Simulation summary

| crystal | symmetry | case | method | remark | surface energy γ [J m⁻²] | experiment |
|---|---|---|---|---|---|---|
| In2AlAs3 (indium aluminum arsenide) | I-4m2 | (1 0 0)-oriented surface, 8.4 Å thin film | PBEsol | - | 0.61 | - |
| Ga-Al compound GaAl2 | C2/c | (0 0 1)-oriented surface, 6.9 Å thin film | LDA | doubtful: it includes the strain energy of another functional's geometry | 0.79 | - |
| In | I4/mmm | (1 0 1)-oriented surface, 12.9 Å thin film | PBEsol | - | 0.45 | In (I4/mmm): mean surface energy = 0.674 J/m² (high temperature, near melting point) |
| Y-Sc-Pb compound YScPb | I4/mmm | (1 0 0)-oriented surface, 6.7 Å thin film | PET-OMat-S (machine-learned potential) | - | 1.02 | - |